First-principles data

ordered In0.8Al0.2As (Imm2, orthorhombic) was studied in LDA, where its computed band gap equals 0.00 eV.
Within GGA-PBEsol, ScSbSe3 (P21/m, monoclinic) is found to have a transverse speed of sound in a polycrystal of 1.685 km/s and an elastic Debye temperature of 187.6 K.
Within GGA-PBEsol, MgTe (F-43m) is found to have a shear modulus (Hill average) of 11.68 GPa, a Young's modulus (Hill average) of 31.67 GPa, an elastic constant C11 of 45.82 GPa, an elastic constant C12 of 31.88 GPa, an elastic constant C44 of 16.51 GPa and a Poisson's ratio (Hill average) of 0.355.
ordered MgS0.5Se0.25Te0.25 (C2/m, monoclinic) was studied in LDA (remark: doubtful), where its electron effective mass equals 0.27 m_e.
Within LDA, Mg2ZnAs2 (P3m1, trigonal) (-0.75% (0001) biaxial strain) is found to have a computed band gap of 0.46 eV.
Within LDA, Fe2CoPt2Ni (P4mm, tetragonal) is found to have a magnetic moment of 1.46 μB/atom.
AgInAu (Ima2, orthorhombic) was studied in GGA-PBEsol, where its density of states within about 0.2 eV of the Fermi level equals 0.270 states/eV per atom, its Drude plasma energy (mean over directions) equals 6.466 eV and its resistivity times mean free path, ρλ (mean over directions) equals 12.62 10⁻¹⁶ Ω m².
Within r²SCAN, Li2Ag2TiS4 (I-42m) is found to have a computed band gap of 1.78 eV.